r2SCAN+U predicts that K2MoF6 (P-3m1) has a field gradient Vzz (K) of -0.36 ×10²¹ V/m², a field gradient's asymmetry (K) of 0.00, a quadrupole coupling size (K) of 0.529 MHz, a highest NQR line (K) of 0.265 MHz, a field gradient Vzz (Mo) of 20.1 ×10²¹ V/m² and a field gradient's asymmetry (Mo) of 0.00.
r2SCAN+rVV10 gives K2Np2PuSe6 (C2/m) a magnetisation of 0.40 T and a spin polarisation at Fermi level of 100 %.
DFT-r2SCAN predicts that Rh4Pd (No. 71) has a unscreened plasma energy of free electrons of 7.51 eV, a least unscreened plasma energy over polarisations of 6.90 eV, a lowest plasmon of 8.83 eV, a plasmonic quality −ε1/ε2 at 633 nm of 1.3, a sunlight absorbed by an opaque piece of 16 % and a daylight through a 10 nm film of 12 %.
DFT-r2SCAN predicts that FePt2 (No. 63) has an elastic constant (C44) of 105 GPa, an elastic constant (C55) of 120 GPa and an elastic constant (C66) of 105 GPa.
DFT-r2SCAN predicts that V3Al (P21/m) has a largest spin moment within a sphere of 1.03 μB.
DFT-r2SCAN gives BaMg2ZnSi (No. 107) a states at the Fermi level of 0.37 per eV per atom.
r2SCAN+U predicts that Pb3FeF9·H2O (No. 2) has an electrons per atom (filled shells, O 2p) of 5.0, a band centre from the valence band top (filled shells, O 2p) of -3.74 eV, an electrons per atom (filled shells, H 1s) of 0.3, a band centre from the valence band top (filled shells, H 1s) of -6.74 eV, an electrons per atom (filled shells, F 2p) of 5.6 and a band centre from the valence band top (filled shells, F 2p) of -2.86 eV.
DFT-r2SCAN gives TlAg2VS4 (No. 121) a mean Bader charge (Tl) of 0.69 e, a mean Bader charge (Ag) of 0.50 e, a mean Bader charge (V) of 1.61 e and a mean Bader charge (S) of -0.82 e.